Calculated properties

Hf2(PO4)2(SeO4) [Cc]
functional: r2SCAN meta-GGA
n-type DOS effective mass: 3.3 m₀
CB effective density of states at 300 K: 1.5e+20 cm⁻³
splitting between the lowest and second-lowest conduction bands: 0.26 eV
effective mass (holes): 6.7 m₀
hole density-of-states effective mass: 7.2 m₀
effective density of states for holes at T = 300 K: 4.8e+20 cm⁻³